1. Ca2Pt2Sn (Immm), (100) surface, 8.9 Å film: N12 electronic DOS in a window of about ±0.2 eV centered on the Fermi energy 0.656 states/eV per atom
2. La2Sc4Ge3O2 (I4/mmm), (101) surface, 4.2 Å film: PBEsol electronic DOS in a window of about ±0.2 eV centered on the Fermi energy 0.931 states/eV per atom
3. La3Ni4Si2 (C2/m), (110) surface plane, 14.9 Å film: TASK electronic DOS in a window of about ±0.2 eV centered on the Fermi energy 0.672 states/eV per atom
4. Pd5SnTe2 (I4/mmm), sheet, 2 layers: HSE06+D3(BJ) electronic DOS in a window of about ±0.2 eV centered on the Fermi energy 0.322 states/eV per atom
5. Ca2Pd2Ga (C2/c), (010) surface plane, 11.3 Å film: PBEsol electronic DOS in a window of about ±0.2 eV centered on the Fermi energy 0.480 states/eV per atom
6. TiPd2In (P6_3/mmc), (10-10) surface plane, 3.8 Å film: r2SCAN+SOC electronic DOS in a window of about ±0.2 eV centered on the Fermi energy 1.276 states/eV per atom
7. ZrCd3 (Pm-3m), (111) surface, 15.0 Å film: TM electronic DOS in a window of about ±0.2 eV centered on the Fermi energy 0.806 states/eV per atom
8. ordered Hf0.5Ti0.5Ni (R-3m), (11-20) surface plane, 4.1 Å film: r²SCAN electronic DOS in a window of about ±0.2 eV centered on the Fermi energy 1.033 states/eV per atom
9. MnFe3PtNi3 (Imm2): HSE06 electronic DOS in a window of about ±0.2 eV centered on the Fermi energy 0.317 states/eV per atom, spin polarisation of the electronic states near the Fermi level -34.42 %, highest spin moment of any atom 3.977 Bohr magnetons
10. IrRh3 (Pm-3m), (111) surface plane, 6.6 Å film: HSE12s electronic DOS in a window of about ±0.2 eV centered on the Fermi energy 0.934 states/eV per atom
11. Ag4Cu, thin (001)-oriented layer, about 11 Å thick ({103} on the underlying tetragonal axes), with Zn for the outermost Ag: HISS electronic DOS in a window of about ±0.2 eV centered on the Fermi energy 0.188 states/eV per atom
12. MnCo (Pmma), (100) surface plane, 9.7 Å film: r²SCAN electronic DOS in a window of about ±0.2 eV centered on the Fermi energy 1.203 states/eV per atom